Computed values

According to r2SCAN+rVV10, cubic Al(111)/tetragonal MgTa2O6(101), lattice match 2 has a shortest distance across the interface of 1.83 Å and an interface dipole potential step ΔV of 0.307 eV.

At the r2SCAN+rVV10 level, cubic Y2C3(100)/cubic SrO(100) shows a shortest distance across the interface of 2.20 Å and an interface dipole potential step ΔV of 2.10 eV.

According to r2SCAN+rVV10, cubic Cu(100)/tetragonal CaWO4(001), lattice match 2 has a shortest distance across the interface of 2.19 Å and an interface dipole potential step ΔV of 0.761 eV.

At the r2SCAN+rVV10 level, tetragonal HfO2(001)/cubic ZnGa2O4(100) shows a shortest distance across the interface of 1.81 Å.

According to r2SCAN+rVV10, rhombohedral PtCoO2(0001)/cubic ZnS(111)A has a shortest distance across the interface of 2.21 Å and an interface dipole potential step ΔV of -0.739 eV.

At the r2SCAN+rVV10 level, cubic Ir(100)/cubic SrTiO3(100) shows a shortest distance across the interface of 2.07 Å and an interface dipole potential step ΔV of 1.28 eV.

At the r2SCAN+rVV10 level, cubic CoSi2(111)/orthorhombic Ca2Si(100) shows a shortest distance across the interface of 2.51 Å and an interface dipole potential step ΔV of 2.77 eV.

According to r2SCAN+rVV10, cubic CoAl2O4(111)/orthorhombic Si2N2O(100) has a shortest distance across the interface of 1.58 Å.